Computed values

Calculations on the etch step (*N)2(*NH)Ti(NH2) + HF(g) → (*N)2(*NH)TiF + NH3(g) (HF replacing NH2; Ti in place of the reacting Si atom) on (0001) face of beta-Si$_{3}$N$_{4}$ carrying 6.0 NH$_{2}$ and 6.0 NH groups per square nanometer (simulation cell of 1.50 nm²) with r2SCAN+rVV10 (remark: not checked against measurements) yield an overall reaction energy (isolated reactants to isolated products) of -1.36 eV, a relative energy of the adsorbed product state (separated reactants = 0) of -1.63 eV and a desorption energy of the gas-phase product of 0.27 eV.
With r2SCAN+rVV10, we obtain for a wurtzite AlN(0001) slab between two WSi$_{2}$(110) contacts held at equal potential (8 cation planes thick, tetragonal WSi2 strained to fit the film, abrupt single-domain model, polarized from bottom to top, with one N moved from the film's outermost layer into the electrode at the top interface, one per 75 Å², neutral cell, planes counted from the interface that the polarization points away from) (remark: not checked against measurements; an electrode reconstructed) an average cation Bader charge in cation layer 1 of 2.39 e, an average cation Bader charge in cation layer 2 of 2.40 e, an average cation Bader charge in cation layer 3 of 2.40 e, an average cation Bader charge in cation layer 4 of 2.40 e, an average cation Bader charge in cation layer 5 of 2.40 e and an average cation Bader charge in cation layer 6 of 2.40 e.
Calculations on c-CeO$_{2}$(111) (fluorite, Fm-3m, free-standing slab, 5 cation layers) (3 O replaced by 2 F apiece on each surface per 51 Å² cell) with one-shot HSE06 on r2SCAN+rVV10 orbitals and geometries (remark: not checked against measurements; one-shot gaps come out too wide in this compound; the k-mesh can miss a band edge) yield a bulk-referenced electron affinity (average of the two surfaces) of 3.80 eV.
Calculations on Mo(PhEt)2 adsorbed on Mo(321) precovered with 5.4 CO per nm² (1.67 nm² cell, PhEt: ethylbenzene) with r2SCAN+rVV10//rev-vdW-DF2 (remark: the same calculation in rev-vdW-DF2 missed its lab check on clean surfaces; an adsorbate's ring lies on the surface, and has nearly left its metal) yield an E$_{ad}$ (negative = bound) of -4.51 eV and a ΔΔE_ads vs. clean surface (positive = weaker binding) of 1.87 eV.